First-principles data

Calculations on an O atom (neighbours Ga at 1.84 Å (which has 4 O), Ga at 1.87 Å (4 O), Ga at 2.04 Å (6 O)) in amorphous In-Ga-Zn oxide (In:Ga:Zn = 1:4:1) (defect-free, quenched sample 3) with DFT-r2SCAN (remark: not checked against measurements; a learned potential made the glass) yield an initial-state O 1s binding-energy shift (relative to its element's mean in the defect-free film) of -0.09 eV.
With DFT-r2SCAN, we obtain for an O atom (bonded to 2 In and 2 Ga; 2.71 Å from the defect) at an O vacancy holding two H (charge 0; as two H on metals; the missing O was bonded to 2 In, 1 Ga and 1 Zn; nearest metals Zn at 1.7 Å, Ga at 2.0 Å, In at 2.8 Å, In at 2.8 Å and In at 3.2 Å) in amorphous In-Ga-Zn-O (In:Ga:Zn = 3:2:1) (remark: not checked against measurements; a learned potential made the glass; includes a lasting rearrangement of the glass; with the core hole its sign may differ) an initial-state O 1s binding-energy shift (relative to its element's mean in the defect-free film) of 0.23 eV and an initial-state O 1s binding-energy shift (relative to the same atom without the defect) of -0.13 eV.